DFT results

Task: estimate the rev-vdW-DF2 result for Pd on W's site in free-standing monolayer 2H-WSe2 (remark: a lower bound, as the guest's own compounds aren't counted; not checked against measurements).
Answer: formation energy when neutral (W-rich, with Pd from fcc Pd) 3.60 eV and formation energy when neutral (Se-rich, with Pd from fcc Pd) 2.11 eV

Q: What does rev-vdW-DF2 give for C_S + V_S (same atomic plane) in a free-standing 2H-MoS2 ML (remark: not checked against measurements)?
A: The formation energy when neutral (from graphite and α-S) is 6.61 eV.